amorphous phase of InGaZnO4 (270 K/ps quench), O atom (bonded to 2 In and 1 Ga; 3.69 Å from the defect) at interstitial H (charge +1; as a hydroxyl; nearest metals Zn at 2.5 Å, In at 2.8 Å, In at 2.8 Å, Ga at 3.0 Å and In at 3.1 Å) by r2SCAN (remark: such values missed their lab check; a learned potential made the glass) → ¹⁷O NMR quadrupolar coupling parameter C_Q 5.45 MHz, η_Q 0.22
amorphous MgAl2O4, reaction Mg-O + H2O → Mg-OH + H-O of one molecule with one Mg-O bond, at one 1.97 Å bond picked for a low transition state, with the attacked Mg bonded to 5 O, and the leaving O to 1 Al and 2 Mg at angles of 94° and 137° to the bond by r2SCAN+rVV10 (remark: this method missed its lab check on reaction energies; a learned potential made the glass; other bonds change too; the search is unsure in glasses with a metal; the molecule falls apart with no barrier; the attacked bond doesn't fully break) → ΔG_rxn (25 °C, each gas at 1 bar) -0.05 eV, ΔG_rxn (400 °C, each gas at 1 bar) 0.59 eV, ΔG_rxn (900 °C, each gas at 1 bar) 1.40 eV
reaction Me-amd* + O* → CH3NC(CH2)NCH3* + OH* on Ru(10-11), Me-amd: N,N'-dimethylacetamidinate by harmonic transition-state theory on r2SCAN+rVV10//rev-vdW-DF2 (remark: the same calculation in rev-vdW-DF2 missed its lab check on barriers; the barrier may be too low, as DFT didn't follow the whole path) → log10 of the forward rate constant in s⁻¹ at 200 °C, per site at unit coverages -0.3, log10 of the forward rate constant in s⁻¹ at 300 °C, per site at unit coverages 1.9, log10 of the forward rate constant in s⁻¹ at 400 °C, per site at unit coverages 3.5, log10 of the reverse rate constant in s⁻¹ at 300 °C, per site at unit coverages 4.8
HfO2(001) (monoclinic, clean surface), O atom (bonded to H and C, and to Hf of the surface; donating an H bond to O) of intact adsorbed acetylacetone (enol), surface coverage 0.95 nm⁻² by PBEsol ΔSCF on r2SCAN+rVV10 geometries (remark: not checked against measurements; the surface is metastable, as it has a lower form; at best metastable, as a reacted form is lower; a bond of the surface opens) → core-level O 1s binding-energy shift (relative to O bonded to H and C in gaseous Hacac) -0.23 eV
ZrO2, polar orthorhombic phase (Pca21), lattice-matched to the polar phase's (111) plane under 0% biaxial strain, in its own preferred orientation by energy by HSE06 on r2SCAN+rVV10 geometries (remark: not checked against measurements) → HOMO energy relative to the polar Pca2_1 film, anion-aligned 0.00 eV, CBM position referenced to the CBM of the polar Pca21 film, using anion alignment 0.00 eV
non-crystalline SiO2 with 4.1 surface OH groups per square nanometer, reaction [C4H10O3P]* + Ru(tmm)(CO)3 → [C4H10O3P]Ru(tmm)(CO)2* + CO (Ru(tmm)(CO)3 = tricarbonyl(trimethylenemethane)ruthenium) at a full inhibitor layer of butylphosphonic acid (bound by BuPO3H2 + OH* → PC4H10O3* + H2O; 3.4 per nm²), less one molecule per cell,, 1.45 nm² supercell by optB88-vdW//r2SCAN+rVV10 (remark: not checked against measurements; an unconfirmed saddle; one patch of a glass that a learned potential made; the slab has a lower form) → E_TS relative to the separated reactants 0.69 eV, barrier height measured from the adsorbed state 1.64 eV
pristine Cu(111), Cl atom (bonded to Sb) of intact adsorbed SbCl3, surface coverage 1.14 nm⁻² by RPBE ΔSCF on r2SCAN+rVV10 geometries (remark: its lab check passed, but had no case like this; at best metastable, as a reacted form is lower; a charge-transfer final state, so the main line may lie higher) → binding energy of the Cl 2p3/2 photoemission line (zero at the Fermi level, calibrated using one measured line) 197.91 eV
all-amorphous HfO2-on-InGaZnO4 stack, O atom (bonded to 3 Ga at 1.86 to 1.93 Å; 4.7 Å into the amorphous InGaZnO4 from the interface) in a stack by HSE06 ΔSCF (remark: atoms' shifts narrowly missed their lab check; one small model of the interface) → E_B − ⟨E_B⟩ for O 1s (average taken inside the amorphous InGaZnO4) 1.12 eV
4H-SiC(0001), with one H on each top Si atom, band of the Si-H stretch of SiH bonded to three C (3 modes per cell) at the reacting site after the step Si-H* + SiMe3(NMe2) → Si-SiMe3* + HNMe2, 1.0 nm² cell by rev-vdW-DF2 (remark: the product may have lower forms) → ω_harm (intensity-weighted mean) 2221 cm-1
the gas-phase ligand exchange IrCl(CO)3 + AlH(CH3)2 → IrH(CO)3 + Al(CH3)2Cl by ωB97X-D3(BJ) → first reactant's reacting Ir–Cl bond length 2.33 Å, Mayer bond order in reactant 1 of the Ir–Cl bond involved in the reaction 0.75, atomic charge of Ir in the first reactant from Hirshfeld population analysis 0.00 e, Al–H bond length (reacting bond, second reactant) 1.59 Å, Mayer bond order of the second reactant's reacting aluminum–hydrogen bond 0.94, q_Hirshfeld(Al) in reactant 2 0.55 e
gaseous TaF3, name: tantalum trifluoride by ωB97X-D3(BJ) → Hirshfeld charge of the tantalum atom 0.61 e, partial charge per F atom (Hirshfeld) -0.20 e
hydrogenated amorphous silicon carbide (SiC:H) with 42% H (modelled as Si40C44H60), reaction Si-CH3 + H2 → Si-H + CH4 of one molecule with one Si-CH3 bond, at one 1.88 Å bond picked as typical, with the attacked Si bonded to 4 C, and the leaving C to 3 H and 1 Si at angles of 109°, 112° and 113° to the bond by r2SCAN+rVV10 (remark: not checked against measurements; the glass is a bond-switching model) → energy of the pre-reaction complex relative to the gas-phase molecule and the bare glass 0.18 eV
boron monoarsenide (F-43m, cubic), tensile axis ∥ [110], all other σ_ij = 0 by r2SCAN → stored elastic energy at 30% elongation 606.8 meV per atom
MoO2I adsorbed on Si-terminated hexagonal MoSi2(10-11) by r2SCAN+rVV10//rev-vdW-DF2 (remark: the same calculation in rev-vdW-DF2 missed its lab check) → E_ads (negative if bound) -5.27 eV, reaction energy to form it from solid molybdenum and gaseous HI, H2O and H2 -3.37 eV
non-crystalline In–Ga–Zn oxide with [In]:[Ga]:[Zn] = 4:2:3, O atom (bonded to 2 Ga and 1 Zn; 3.89 Å from the defect) at interstitial H (charge -1; as H on metal; nearest metals In at 1.8 Å, In at 2.0 Å, Ga at 2.1 Å, In at 2.6 Å and In at 3.5 Å) by r2SCAN (remark: such values missed their lab check; a learned potential made the glass; usually not the lowest form at this charge) → ¹⁷O NMR quadrupolar coupling parameter C_Q 3.88 MHz, η_Q 0.81
TiSi2 (Strukturbericht C54), (113) twin boundary, Sb on Si site, on the Si site 3.5 Å from the boundary plane, 1 solute atom per 0.72 nm², a < b < c setting by r2SCAN (remark: not checked against measurements) → solute binding energy relative to a substitutional site in bulk TiSi2, negative if bound 0.04 eV
surface reaction CN* → C* + N* over the Al-terminated (110) plane of Al3Ti by RPBE//rev-vdW-DF2 → transition-state energy relative to the adsorbed reactant 1.07 eV
Ge(GeH3)(SiH3)(OH)-SiH3 cluster model of SiGe at the first transition state of germanium–silicon bond scission by OH⁻ in water, 3 further explicit waters, etchant at 1 mol/L, associative path; at this point: Ge-O forms and H transfer by B3LYP-D4/C-PCM → distance between the central Ge and the leaving Si 2.392 Å, imaginary frequency magnitude 753 cm-1, length of the forming Ge–O bond 2.743 Å, entering group–reaction centre–leaving group angle 73 deg
α-AlF3 (01-12) surface with one additional AlF3 unit on it, reaction Al* + 3 F* + SiCl4(g) → AlF2Cl(g) + SiFCl3(g) at the added Al atom (originally bonded to 5 F), 1.92 nm² surface cell by rev-vdW-DF2//r2SCAN+rVV10 (remark: r2SCAN+rVV10 missed its lab check on which materials etch) → ΔE_rxn per atom removed (overall reaction) 2.61 eV
peroxide state of self-trapped holes (charge +2) in amorphous Ga-Zn oxide with cation ratio Ga:Zn = 5:1, charge +2, as a peroxide ion, with O bonded to Ga at 1.99 Å, Zn at 2.02 Å, and O bonded to Ga at 1.89 Å, Zn at 1.94 Å by r2SCAN (remark: a learned potential made the glass; the holes would rather be in the valence band) → bond length d(O-O) 1.528 Å, highest harmonic wavenumber of the defect with the host atoms frozen 827 cm-1, Bader charge averaged over those O atoms -0.72 e
cubic indium monophosphide (F-43m, cubic), tellurium replacing phosphorus (Te_P) by HSE06 → nearest-neighbour Te–In distance, charge state +1 2.81 Å, off-center displacement of Te (charge state +1) 0.01 Å
bare Pt(111) surface, reaction RuCp2 → C10H9Ru* + H* (by C-H scission; RuCp2 = bis(cyclopentadienyl)ruthenium), 1.07 nm² slab cell, gas phase at 10 Pa by transition-state theory on r2SCAN+rVV10 (remark: this method missed its lab check on sticking probabilities; a higher saddle may lie on the way; crowded by its periodic images; its electronic state is in doubt; the adsorbed molecule has a nearly broken bond; with estimated vibrations) → Arrhenius parameter E_a for the rate constant from the adsorbed state at 250 °C 0.75 eV, log10 of the frequency factor for reaction of the adsorbed molecule in s⁻¹ at 250 °C 13.7, log k (base 10, k in s⁻¹) for the surface reaction from the adsorbed state at 250 °C 6.5
short-circuited TiN(111)/Al0.67Sc0.33N(0001)/TiN(111) capacitor with a wurtzite film and Ti-terminated electrodes, 8 cation planes thick, ordered alloy with zigzag chains of the rarer cation, rock-salt TiN strained to fit the film, abrupt single-domain model, with 1 N added for each outermost cation at its top interface, polarized toward the top interface by PBEsol on r2SCAN+rVV10 geometries (remark: not checked against measurements; the electrode is strained by up to 5.6%) → change in electron barrier height at the top interface relative to the stoichiometric interface 0.23 eV
C (Fd-3m), interstitial H, neutral, 1 unpaired electron by r2SCAN + T-matrix and Boltzmann transport (remark: this method missed its lab check; leaves out scattering by the defect's spin or reorientation) → defect concentration at which κ_latt(300 K) is 10% below its defect-free value 6.2e+18 cm⁻³, defect concentration at which κ_latt(300 K) is 50% below its defect-free value 1.1e+20 cm⁻³
2H-aluminium nitride, boron replacing aluminum (B_Al), neutral charge state, defect density 1×10²⁰ cm⁻³ by PBEsol (partly with r2SCAN force constants) + T-matrix and Boltzmann transport (remark: the same calculation in r2SCAN missed its lab check) → in-plane (⊥ c) lattice thermal conductivity at 300 K 240 W/(m K), lattice thermal conductivity along the c axis at 300 K 220 W/(m K)
hydrogen interstitial (H_i) in a-In-Ga-Zn-O with In:Ga:Zn = 5:1:6, avg. over sites by HISS (remark: a learned potential made the glass; not checked against measurements; in r2SCAN it would probably ionise first at some sites) → lowest barrier for a single H hop between metal atoms, charge state -1 0.87 eV
Ni_4 on Si(111):CH3, one CH3 per outermost Si atom, most stable configuration found, no reaction with the surface by HSE06+D3(BJ)//r2SCAN+rVV10 (remark: the same calculation in r2SCAN+rVV10 missed its lab check; may include a change of the surface itself; an atom lies within the surface; the flat form isn't level) → average binding energy per atom of the supported cluster, free-atom reference (positive = bound) 3.03 eV, energy required to break up into separate 2- and 2-atom clusters on the surface 2.30 eV
dissociative attachment process e + TiCl4(NH3) → Cl + TiCl3(NH3)⁻ in the gas phase by ωB97M-V//ωB97X-D3(BJ) (remark: not checked against measurements; far from the other functionals) → E_th (thermochemical, 0 K) 1.42 eV
an isolated pair of neutral Li and Bi atoms, lowest electronic state found by scalar-relativistic r2SCAN → ΔE from the lowest to the next-lowest electronic configuration found at R = 1.3 Å 0.92 eV, ΔE from the lowest to the next-lowest electronic configuration found at R = 1.4 Å 0.53 eV, ΔE from the lowest to the next-lowest electronic configuration found at R = 1.5 Å 0.10 eV, ΔE from the lowest to the next-lowest electronic configuration found at R = 1.6 Å 0.32 eV, ΔE from the lowest to the next-lowest electronic configuration found at R = 1.8 Å 0.39 eV, ΔE from the lowest to the next-lowest electronic configuration found at R = 2 Å 0.08 eV
O_i in a-In-Ga-O (In:Ga = 2:1), site of a peroxide dumbbell at defect charge 0, one O lying 1.88 Å from Ga and 2.39 Å from In, its partner 1.90 Å from Ga and 2.23 Å from In, Fermi level at E_C, half of one O2 molecule as reference by HSE06 (relaxed in HSE06) (remark: a learned potential made the glass; not checked against measurements, and a related check on crystals missed; one site in one model; a lower form of another sort isn't counted) → formation energy in charge state -1 0.69 eV
BaPd4B (Pnma, orthorhombic), r2SCAN cell and atomic positions, with c > a > b by r2SCAN+SOC + Boltzmann transport with a constant mean free path (remark: the same calculation in r2SCAN missed its lab check; the mean Hall coefficient's sign depends on the scattering that is assumed; so anisotropic that a polycrystal's value can lie far from the mean) → ordinary low-field Hall coefficient R_H for B ∥ a at 295 K (negative for electrons) 14.5 ×10⁻¹⁰ m³/C, ordinary R_H at 295 K (H ∥ b, low-field limit, negative if electron-like) -4.23 ×10⁻¹⁰ m³/C, ordinary Hall coefficient R_0 in the low-field limit (T = 295 K, H ∥ c, negative for electrons) -8.71 ×10⁻¹⁰ m³/C, direction-averaged initial slope dρ_H/dB of the ordinary Hall resistivity at 295 K (negative if electron-like) 0.503 ×10⁻¹⁰ m³/C
CHCCHCHCC* → CHCCH* + CHCC* reaction on silicon-terminated IrSi(011) (axes b < a < c) by optB88-vdW//rev-vdW-DF2 (remark: the same calculation in rev-vdW-DF2 missed its lab check) → transition-state energy relative to the adsorbed reactant 1.90 eV